Within LDA, MgZrO3 [Pm-3m] (remark: doubtful) is found to have a harmonic average of the effective mass of holes over crystal directions of 1.564 m0.

Within GGA-PBE, CsGaOS [Pmm2, no. 25] is found to have a calculated density of 4.342 g/cc, an average nearest-neighbor distance of 2.280 Å, an a of 3.431 Å, a lattice constant b of 3.878 Å, a lattice parameter c of 7.205 Å and a ⟨d_NN⟩ (Ga site, 2-fold coordination) of 1.981 Å.